r2SCAN meta-GGA predicts that an O atom (bonded to 1 In and 3 Zn at 1.88 to 2.27 Å) in amorphous oxide with a metal composition of In:Ga:Zn = 1:1:2 (quenched sample no. 7, free of defects) (remark: such values missed their lab check; a learned potential made the glass) has a quadrupole coupling C_Q of ¹⁷O of 2.48 MHz and a field-gradient asymmetry η of 0.53. HSE06 on r²SCAN geometries predicts that an O atom (bonded to 3 Ga; 3.14 Å from the defect) at an O vacancy (charge 0; the missing O was bonded to 3 Ga; nearest metals Ga at 1.4 Å, Ga at 1.7 Å, Ga at 2.1 Å, Ga at 3.1 Å and Ga at 3.6 Å) in amorphous In-Ga mixed oxide with a molar In-to-Ga ratio of 1:5 (remark: such values missed their lab check; a learned potential made the glass) has a quadrupole coupling C_Q of ¹⁷O of 5.96 MHz. r2SCAN meta-GGA gives an O atom (bonded to 1 In and 2 Ga at 1.84 to 2.18 Å) in amorphous In-Ga mixed oxide with a molar In-to-Ga ratio of 1:1 (quenched sample no. 6, free of defects) (remark: such values missed their lab check; a learned potential made the glass) a quadrupole coupling C_Q of ¹⁷O of 4.02 MHz and a field-gradient asymmetry η of 0.62. LAK on r²SCAN geometries gives an O atom (bonded to 3 Ga; 1.97 Å from the defect) at an O vacancy holding two H (charge +2; as one H on metal and a hydroxyl; the missing O was bonded to 2 In and 2 Ga; nearest metals Ga at 1.9 Å, Ga at 2.4 Å, In at 2.5 Å, In at 3.0 Å and In at 3.4 Å) in amorphous oxide with a metal composition of In:Ga:Zn = 2:3:1 (remark: such values missed their lab check; a learned potential made the glass) a quadrupole coupling C_Q of ¹⁷O of 4.46 MHz. r2SCAN meta-GGA gives an O atom (bonded to 1 In and 3 Zn; 3.11 Å from the defect) at an O vacancy holding one H (charge +1; as H on metal; the missing O was bonded to 4 Zn; nearest metals Zn at 1.9 Å, Zn at 1.9 Å, Zn at 2.1 Å, Zn at 2.6 Å and Zn at 3.2 Å) in amorphous In-Zn oxide (In:Zn = 1:5) (remark: such values missed their lab check; a learned potential made the glass; the sign means little, as η is near 1) a quadrupole coupling C_Q of ¹⁷O of -2.02 MHz and a field-gradient asymmetry η of 0.96. HSE06 on r²SCAN geometries predicts that an O atom (bonded to 1 Ga and 2 Zn; 3.29 Å from the defect) at interstitial H (charge -1; as a hydroxyl; nearest metals Ga at 2.4 Å, Zn at 2.6 Å, Zn at 2.7 Å, Zn at 3.1 Å and Ga at 3.2 Å) in amorphous Ga-Zn mixed oxide with a molar Ga-to-Zn ratio of 2:1 (remark: such values missed their lab check; a learned potential made the glass; metals trap two of the electrons) has a quadrupole coupling C_Q of ¹⁷O of 5.21 MHz. LAK on r²SCAN geometries gives an O atom (bonded to 2 In and 1 Zn; 3.02 Å from the defect) at an O vacancy holding one H (charge -1; as H on metal; the missing O was bonded to 1 In and 2 Ga; nearest metals Ga at 1.9 Å, In at 2.0 Å, Ga at 2.5 Å, Zn at 2.7 Å and In at 3.1 Å) in amorphous In-Ga-Zn oxide (In:Ga:Zn = 1:2:1) (remark: such values missed their lab check; a learned potential made the glass; metals trap two of the electrons, and in HSE06 such forms are almost never as stable as charge +1; includes a lasting rearrangement of the glass) a quadrupole coupling C_Q of ¹⁷O of 5.51 MHz. LAK on r²SCAN geometries predicts that an O atom (bonded to 4 In; 3.49 Å from the defect) at interstitial H (charge -1; as H on metal; nearest metals In at 1.9 Å, In at 2.8 Å, In at 2.8 Å, In at 3.1 Å and In at 3.5 Å) in amorphous In$_{2}$O$_{3}$ (remark: such values missed their lab check; a learned potential made the glass; usually not the lowest form at this charge) has a quadrupole coupling C_Q of ¹⁷O of 2.19 MHz. r2SCAN meta-GGA gives an O atom (bonded to 2 In and 1 Ga; 3.15 Å from the defect) at an O vacancy holding two H (charge +2; as one H on metal and a hydroxyl; the missing O was bonded to 1 In and 2 Ga; nearest metals Ga at 1.8 Å, Ga at 2.0 Å, In at 2.6 Å, In at 3.3 Å and In at 3.3 Å) in amorphous In-Ga mixed oxide with a molar In-to-Ga ratio of 2:1 (remark: such values missed their lab check; a learned potential made the glass; includes a lasting rearrangement of the glass) a quadrupole coupling C_Q of ¹⁷O of 5.15 MHz and a field-gradient asymmetry η of 0.81. HSE06 on r²SCAN geometries gives an O atom (bonded to 4 Zn at 1.92 to 1.98 Å) in amorphous oxide with a metal composition of In:Ga:Zn = 2:1:3 (quenched sample no. 7, free of defects) (remark: such values missed their lab check; a learned potential made the glass; the sign means little, as η is near 1) a quadrupole coupling C_Q of ¹⁷O of -1.64 MHz. HSE06 on r²SCAN geometries predicts that an O atom (of a hydroxyl; neighbours Ga at 1.83 Å (which has 4 O), Zn at 1.97 Å (5 O); H at 1.002 Å; 1.0 Å from the defect) at interstitial H (charge -1; as a hydroxyl; nearest metals Ga at 2.4 Å, Zn at 2.4 Å, In at 2.5 Å, In at 2.8 Å and Ga at 3.3 Å) in a-InGaZnO$_{4}$ cooled at a rate of 3 × 10¹² K/s (remark: such values missed their lab check; a learned potential made the glass; it may ionize in a larger cell; metals trap two of the electrons, and in HSE06 such forms are almost never as stable as charge +1; includes a lasting rearrangement of the glass) has a quadrupole coupling C_Q of ¹⁷O of 6.09 MHz and a field-gradient asymmetry η of 0.56. HSE06 on r²SCAN geometries gives an O atom (bonded to 3 In and 1 Zn at 2.08 to 2.17 Å) in amorphous In-Zn mixed oxide with a molar In-to-Zn ratio of 5:1 (quenched sample no. 4, free of defects) (remark: such values missed their lab check; a learned potential made the glass) a quadrupole coupling C_Q of ¹⁷O of 2.94 MHz.